Computed values

Q: What does HSE06 + SOC give for the GaSb/Al0.375Ga0.625Sb heterojunction on InP0.6875Sb0.3125(001)?
A: The band offset CBM(Al0.375Ga0.625Sb) − CBM(GaSb) is 0.291 eV, the band offset VBM(GaSb) − VBM(Al0.375Ga0.625Sb) is 0.163 eV, the calculated energy gap of GaSb is 0.610 eV and the calculated energy gap of Al0.375Ga0.625Sb is 1.06 eV.